First-principles data

Calculations on Al₂Pd₂Mg (P4/mbm, no. 127) with r²SCAN yield a density of 6.15 g/cm³, a ΔE vs. competing phases of 36 meV per atom, an E_coh of 4.16 eV/atom and a density of states at the Fermi level of 0.21 per eV per atom. Calculations on CsKAgNbS4 (C2/c) (no spin) with r2SCAN+rVV10 yield a density of 3.56 g/cm³ and an E_coh of 4.18 eV/atom. With r²SCAN, we obtain for In₃Ni (Cmcm, no. 63) a density of 8.35 g/cm³, a ΔE vs. competing phases of 69 meV per atom, an E_coh of 3.05 eV/atom and a density of states at the Fermi level of 0.32 per eV per atom. With r²SCAN, we obtain for Al₂Zn₃Zr (P4/mmm, no. 123) a density of 5.93 g/cm³, a ΔE vs. competing phases of 37 meV per atom, an E_coh of 3.19 eV/atom and a density of states at the Fermi level of 0.26 per eV per atom.